Calculated properties

crystal & space group & method & result \\
\hline
TiAuGa & No. 160 & r2SCAN & mass per unit volume 9.43 g/cc; signed distance to the hull of all other phases (positive above) 52 meV atom⁻¹; E_coh 4.09 eV per atom \\
SrNd2Te4 & No. 10 & r2SCAN+rVV10 & mass per unit volume 5.48 g/cc; signed distance to the hull of all other phases (positive above) 55 meV atom⁻¹ \\